a parallel bilayer of MoSe2 midway between AbA BcB and AbA CaC stacking (sites lettered from the bottom, anions in capitals) was studied in rev-vdW-DF2 (remark: not checked against measurements; sensitive to the choice of valence shells), where its E − E(AbA BcB) equals 17.40 meV per unit cell and its perpendicular distance between facing atomic planes of neighbouring layers equals 3.276 Å. Within HSE06-D3(BJ) on r²SCAN+rVV10 geometries, a bilayer of H-MoSTe (S-Mo-Te from the bottom) on WSe2 midway between AbA BcB and AbA CaC stacking (sites lettered from the bottom, anions in capitals, strained to a common lattice) (remark: not checked against measurements; sensitive to the layer spacing, which this method didn't relax) is found to have an E − E(AbA BcB) of 37.08 meV per unit cell. a bilayer of MoSSe (Se-Mo-S from the bottom) on MoSSe (S-Mo-Se from the bottom) midway between AbA BcB and AbA CaC stacking (stacking listed bottom to top, anions in uppercase) was studied in HSE06-D3(BJ) on r²SCAN+rVV10 geometries (remark: not checked against measurements; sensitive to the layer spacing, which this method didn't relax), where its E − E(AbA BcB) equals 26.05 meV per unit cell. a bilayer of WSSe (Se-W-S from the bottom) on WSSe (S-W-Se from the bottom) with its upper layer shifted 5/12 of the cell's long diagonal from AbA AbA stacking (sites lettered from the bottom, anions in capitals, AbA BcB is at 1/3) was studied in r²SCAN+rVV10 (remark: not checked against measurements), where its E − E(AbA BcB) equals 7.17 meV per unit cell, its perpendicular distance between facing atomic planes of neighbouring layers equals 3.387 Å and its change in electrostatic potential from the bottom vacuum to the top vacuum equals -22.7 mV. a parallel bilayer of H-MoTe2 with its upper layer shifted 5/12 of the cell's long diagonal from AbA AbA stacking (sites lettered from the bottom, anions in capitals, AbA BcB is at 1/3) was studied in r²SCAN+rVV10 (remark: not checked against measurements), where its E − E(AbA BcB) equals 10.49 meV per unit cell, its perpendicular distance between facing atomic planes of neighbouring layers equals 3.645 Å and its change in electrostatic potential from the bottom vacuum to the top vacuum equals -33.2 mV. R-stacked bilayer WSe2 halfway between the AbA BcB and AbA CaC stackings (in-plane lattice strained +2% along both axes, site letters run upward, cations lowercase and anions uppercase) was studied in rev-vdW-DF2 (remark: not checked against measurements; sensitive to the choice of valence shells), where its E − E(AbA BcB) equals 17.91 meV per unit cell and its perpendicular distance between facing atomic planes of neighbouring layers equals 3.272 Å. R-stacked bilayer MoS2 halfway between the AbA BcB and AbA CaC stackings (in-plane lattice strained +1% along both axes, site letters run upward, cations lowercase and anions uppercase) was studied in rev-vdW-DF2 (remark: not checked against measurements; sensitive to the choice of valence shells), where its E − E(AbA BcB) equals 16.88 meV per unit cell and its perpendicular distance between facing atomic planes of neighbouring layers equals 3.123 Å. a bilayer of MoSSe (S-Mo-Se from the bottom) on MoSe2 in AbA AbA stacking (sites lettered from the bottom, anions in capitals, strained to a common lattice) was studied in rev-vdW-DF2 (remark: not checked against measurements; sensitive to the choice of valence shells), where its E − E(AbA BcB) equals 81.56 meV per unit cell and its perpendicular distance between facing atomic planes of neighbouring layers equals 3.695 Å. a bilayer of WSSe (Se-W-S from the bottom) on MoSe2 in AbA AbA stacking (stacking written from the bottom layer up, anion sites capitalized, lattice mismatch fully accommodated by strain) was studied in LDA (remark: not checked against measurements), where its E − E(AbA BcB) equals 65.54 meV per unit cell, its perpendicular distance between facing atomic planes of neighbouring layers equals 3.818 Å and its change in electrostatic potential from the bottom vacuum to the top vacuum equals -667.7 mV. a bilayer of WSSe (S-W-Se from the bottom) on MoSSe (Se-Mo-S from the bottom) midway between AbA BcB and AbA CaC stacking (stacking written from the bottom layer up, anion sites capitalized, lattice mismatch fully accommodated by strain) was studied in LDA (remark: not checked against measurements), where its E − E(AbA BcB) equals 19.23 meV per unit cell, its perpendicular distance between facing atomic planes of neighbouring layers equals 3.010 Å and its change in electrostatic potential from the bottom vacuum to the top vacuum equals 20.3 mV. Within RPA@PBEsol on r²SCAN+rVV10 geometries, an AbA-CaC-stacked bilayer of Janus H-WSTe (Te-W-S, bottom to top) on WSe2 (stacking written from the bottom layer up, anion sites capitalized, lattice mismatch fully accommodated by strain) (remark: not checked against measurements; sensitive to the layer spacing, which this method didn't relax) is found to have an E − E(AbA BcB) of -9.38 meV per unit cell. Within r²SCAN+rVV10, an AbA CaC-stacked parallel heterobilayer of MoSe2 atop WSe2 (stacking written from the bottom layer up, anion sites capitalized, lattice mismatch fully accommodated by strain) (remark: not checked against measurements) is found to have an E − E(AbA BcB) of 1.05 meV per unit cell, a perpendicular distance between facing atomic planes of neighbouring layers of 3.271 Å, a change in electrostatic potential from the bottom vacuum to the top vacuum of 12.6 mV, an interlayer shear frequency ωS in the rigid-layer model of 15.0 cm⁻¹, a rigid-layer compressional mode frequency of 26.7 cm⁻¹ and a net electron gain of the top layer from the bottom layer of -0.38 ×10¹² cm⁻².